First-principles data

r2SCAN shifted to the HSE06 gap predicts that Ba2InV3O11 (space group P21/c) has a direct absorption edge (α = 1 μm⁻¹) of 4.71 eV, a calculated absorption onset energy minus bandgap of 0.07 eV, a direct absorption edge (α = 10 μm⁻¹) of 5.04 eV, a 589 nm absorption coefficient due to k-conserving transitions of 0.00 per μm and a maximum theoretical PV efficiency for a 0.5-micrometer-thick absorber (direct absorption only) of 0.0 %.
HSE06 predicts that CaTiGeO5 (space group C2/c) has a calculated E_gap of 4.5 eV.
r2SCAN+rVV10 gives Cs4OsH6 (space group Im-3m) an Os–H nearest-neighbor distance of 1.75 Å and a Cs–H nearest-neighbor distance of 3.03 Å.
r²SCAN predicts that TaCo (space group P63/mmc) has a Co magnetic moment of 0.35 μ_B.
r²SCAN gives ordered AuSn0.5Ge0.5 (space group R-3m) a calculated E_gap of 0.0 eV.
r²SCAN gives LaMnNiC2 (space group I-4m2) a worst-axis resistivity scaling figure of merit ρ0 × λ of 16.4 ×10⁻¹⁶ Ω m².
r2SCAN shifted to the HSE06 gap predicts that HgHfF6 (space group R-3) has a direct absorption edge (α = 1 μm⁻¹) of 6.26 eV, a calculated absorption onset energy minus bandgap of 0.60 eV, a direct absorption edge (α = 10 μm⁻¹) of 6.66 eV, a 589 nm absorption coefficient due to k-conserving transitions of 0.00 per μm and a maximum theoretical PV efficiency for a 0.5-micrometer-thick absorber (direct absorption only) of 0.0 %.
r2SCAN+rVV10 predicts that CuTe2Cl (space group P21/c) has an electron band mass of 0.72 m_0.
r²SCAN gives SrYNi10 (space group Pmmm) a net spin moment of 0.4 μB/atom.
HSE06 gives Yb3SiO (space group Pnma) a calculated E_gap of 0.0 eV.
r²SCAN gives Y3Ir2Ga2 (space group Pbcm) a mean atomic volume of 21 Å3/atom.
r²SCAN predicts that Y2Pt4AlSi3 (space group P-4m2) has an unscreened plasma frequency of 4.75 eV, an rms electron group velocity at EF of 5.58 ×10⁵ m/s, a ρλ of 12.7 ×10⁻¹⁶ Ω m², a smallest principal plasma frequency of 3.46 eV, an ωp,max of 5.28 eV and a ρλ along the most favorable axis of 10.3 ×10⁻¹⁶ Ω m².
r²SCAN predicts that La8Zn (space group I4/mmm) has a number of electrons in occupied 5d states per La atom of 2.4, a centre of gravity of the occupied La 5d states with respect to the Fermi energy of -0.95 eV, a number of electrons in occupied 4f states per La atom of 0.1, a centre of gravity of the occupied La 4f states with respect to the Fermi energy of -0.61 eV, a number of electrons in occupied 3d states per Zn atom of 10 and a centre of gravity of the occupied Zn 3d states with respect to the Fermi energy of -6.86 eV.
r2SCAN+rVV10 gives ordered InSb0.5P0.5 (space group I-42d) a ΔE_hull of 22 meV per atom, a cohesive energy of 3.16 eV/atom, a volumetric mass density of 5.35 g/cm3 and a heat of formation with spin-orbit effects included of -0.256 eV/atom.
r²SCAN predicts that La5Ni2Si (space group I4/mcm) has a DOS(EF) of 0.73 per eV per atom.
r²SCAN gives RbNa2PbF8 (space group P2/m) an effective mass of conduction electrons along a direction inclined 3° to the reciprocal lattice vector a* of 16 m_0 and a me* at 3° from c of 50 m_0.
HSE06 gives K6O(AsO4)Cl (space group F-43m) a calculated E_gap of 3.0 eV.
r²SCAN predicts that K2Pd3Ag (space group R-3m) has an ε2 at 0.5 eV excluding the intraband (Drude) term of 12, an ε2 at 0.75 eV excluding the intraband (Drude) term of 8.1, an ε2 at 1 eV excluding the intraband (Drude) term of 9.0, an ε2 at 1.25 eV excluding the intraband (Drude) term of 14, an ε2 at 1.5 eV excluding the intraband (Drude) term of 20 and an ε2 at 2 eV excluding the intraband (Drude) term of 15.
r2SCAN+U predicts that BaSr7MnTi7O24 (space group R3m) has a Mn–O nearest-neighbor distance of 1.92 Å, a Ti–O nearest-neighbor distance of 1.94 Å, a Sr–O nearest-neighbor distance of 2.70 Å and a Ba–O nearest-neighbor distance of 2.79 Å.
r2SCAN shifted to the HSE06 gap predicts that ordered In2.5Ga0.5F4 (space group I-4) has an ordinary refractive index at 589 nm of 2.30 and a RI at 589 nm (along c) of 2.29.
HSE06 gives HgNb2Te4 (space group P3m1) a calculated E_gap of 0.0 eV.
r²SCAN gives Sn (space group Pm-3m) a reflectance (λ = 450 nm) of 92 %, a reflectance (λ = 550 nm) of 93 %, a reflectance (λ = 633 nm) of 94 % and a reflectance (λ = 650 nm) of 94 %.
r2SCAN+rVV10 gives SrLa5P6 (space group C2/m) an ε2 at 0.5 eV excluding the intraband (Drude) term of 8.7, an ε2 at 0.75 eV excluding the intraband (Drude) term of 5.6, an ε2 at 1 eV excluding the intraband (Drude) term of 6.6, an ε2 at 1.25 eV excluding the intraband (Drude) term of 7.2, an ε2 at 1.5 eV excluding the intraband (Drude) term of 7.0 and an ε2 at 2 eV excluding the intraband (Drude) term of 6.2.
r²SCAN gives SrPd2Ge (space group Pmmn) a Pd–Ge nearest-neighbor distance of 2.56 Å and a Sr–Pd nearest-neighbor distance of 3.15 Å.
r2SCAN+U predicts that MnSc2NpO8 (space group Cmmm) has a ΔE_hull of 60 meV per atom and a volumetric mass density of 5.97 g/cm3.
r²SCAN predicts that Rh2MnGa (space group Fm-3m) has a Rh–Ga nearest-neighbor distance of 2.61 Å and a Rh–Mn nearest-neighbor distance of 2.61 Å.
r²SCAN gives AcTl3 (space group Pm-3m) a ratio of absorption cross-section to particle volume for a small sphere suspended in water at wavelengths of 400 to 700 nm of 17 μm²/μm³ and a ratio of absorption cross-section to particle volume for a small sphere suspended in water at wavelengths of 700 to 1350 nm of 3.1 μm²/μm³.
r²SCAN gives BaYAg10 (space group Pmmm) an unscreened plasma frequency of 4.54 eV, an rms electron group velocity at EF of 5.80 ×10⁵ m/s, a ρλ of 15.8 ×10⁻¹⁶ Ω m², a smallest principal plasma frequency of 3.36 eV, an ωp,max of 6.12 eV and a ρλ along the most favorable axis of 9.98 ×10⁻¹⁶ Ω m².
r2SCAN+U+rVV10 predicts that FeC6O4Cl2·3H2O (space group C2/c) has a stiffness matrix element C11 of 41.7 GPa, a stiffness matrix element C12 of 19.5 GPa, a stiffness matrix element C13 of 24.7 GPa, a stiffness matrix element C22 of 37.5 GPa, a stiffness matrix element C23 of 18.1 GPa and a stiffness matrix element C33 of 52.1 GPa.
r²SCAN predicts that Ca3CuIrO6 (space group C2/c) has a bulk-to-shear modulus ratio of 2.26, a speed of sound (longitudinal) of 5.69 km/s, a S-wave velocity VS of 3.00 km/s, a mean sound velocity vm of 3.36 km/s, a ΘD of 433 K and a minimum lattice contribution to the thermal conductivity of 1.2 W/(m K).
HSE06 predicts that AgPtCl6 (space group C2/c) has a calculated E_gap of 0.8 eV.
r²SCAN predicts that BaCu2Au3 (space group P6/mmm) has an unscreened plasma frequency of 4.99 eV, an rms electron group velocity at EF of 6.75 ×10⁵ m/s, a ρλ of 15.5 ×10⁻¹⁶ Ω m², a smallest principal plasma frequency of 4.41 eV, an ωp,max of 5.99 eV and a ρλ along the most favorable axis of 10.1 ×10⁻¹⁶ Ω m².